First-principles data

Q: What does harmonic transition-state theory on r2SCAN+rVV10//rev-vdW-DF2 give for SiH$_2$I$_2$* → SiH$_2$I* + I* on the Si-terminated tetragonal MoSi$_2$(112) surface with 9.7 CO/nm² preadsorbed (lateral cell area: 1.24 nm²) (remark: the same calculation in rev-vdW-DF2 missed its lab check on clean surfaces' barriers; the layer has a lower arrangement that the search missed; the barrier may be too high, as the path starts above the reactants' lowest state; the surface itself rearranges; counts from the reactant's rearranged layer; the top may be too high, as its layer is in a higher form than the reactant's; may include a further rebuilding of the surface)?
A: The log10 of the reaction probability per collision from the gas (300 °C, if the layer doesn't block it) is -19.1.

Task: estimate the DD-PBE0 on HSE06 geometries result for the N-Sr pair (N$_{\mathrm{O}}$–Sr$_{\mathrm{Zr}}$) in monoclinic zirconium oxide (charge +2, spin 1/2, on the O site with 3 Zr at a mean 2.09 Å, about C1 symmetry, nucleus: N with 2 O at 1.34 to 1.36 Å and 2 Zr at 2.41 to 2.63 Å, part of the defect and with the most spin).
Answer: isotropic ¹⁴N hyperfine coupling a 37.7 MHz, axial ¹⁴N hyperfine coupling b (A∥ = a + 2b) 39.5 MHz, quadrupole coupling eQVzz/h of ¹⁴N 4.95 MHz and net spin on the atom (in its Voronoi cell) 0.635 electrons

Q: What does DFT (LDA) give for polar o-ZrO$_2$ co-doped on the cation sublattice with Y (6.25%) and Mo (3.12%) (0 GPa, Zr$_{29}$Y$_2$MoO$_{64}$ quasirandom supercell, single configuration, single domain, 1-axis on the long axis, 3-axis on the polarization vector as defined from cubic fluorite) (remark: not checked against measurements)?
A: The elastic constant C44 is 84 GPa, the elastic constant C55 is 88 GPa and the elastic constant C66 is 124 GPa.

Task: estimate the DFT-r2SCAN result for a single interstitial Ti atom in a-HfO$_2$ (E$_F$ − E$_{VBM}$ = E$_g$/2) (remark: not checked against measurements; a learned potential made the glass).
Answer: most stable charge state 4 e